Calculated properties

crystal  space group  case  functional  energy relative to the unstrained structure [meV per atom]  average in-plane stress (σ_xx + σ_yy)/2 (tensile > 0) [GPa]
Cu6TeSe5  P3m1, trigonal  (0001)-plane biaxial strain: +2%  PET-MAD-S 1.6 (machine-learned potential)  5.912  2.610
TaMo3S7Te  Cm  -1% biaxial strain in the (100) plane  r2SCAN+D3(BJ)  3.302  -2.606